Calculated properties

With SCAN, we obtain for NiAuMn2Sb2 (P-62m) a volume per atom of 18.5 Å3/atom. With PET-OMat-S (machine-learned potential), we obtain for PdPtGe2 (P21/m) (-3% uniaxial deformation along [010]) a volume per atom of 16.6 Å3/atom.